Simulation summary

| compound | symmetry | system | method | remark | mean atomic volume [A^3/atom] |
|---|---|---|---|---|---|
| Mn6SiGeC2 | I-42m | +3% biaxial strain in the (001) plane | hybrid DFT (HSE06) | doubtful: it relaxed to a cell whose proportions differ from the given one's by over 8% | 14.8 |
| trigonal BaPtBiO6 | P312, #149 | - | DFT (PBEsol) | - | 16.3 |